Simulation summary

When an In atom (neighbours O at 2.01, 2.07, 2.08 and 2.58 Å; H at 1.89 Å; nearest metal Ga at 3.07 Å; 1.89 Å from the defect) at an O vacancy holding one H (charge +1; as H on metal; the missing O was bonded to 2 In and 2 Zn; nearest metals In at 2.0 Å, Zn at 2.2 Å, In at 2.3 Å, Zn at 2.6 Å and In at 3.4 Å) in amorphous indium gallium zinc oxide with an atomic ratio of In:Ga:Zn = 4:2:3 is calculated with HSE06 ΔSCF on r2SCAN geometries (remark: not checked against measurements; a learned potential made the glass; without the cell's charged background, about 0.2 eV higher per unit of positive charge), the In 3d binding energy relative to the average for indium in the defect-free film is 0.54 eV.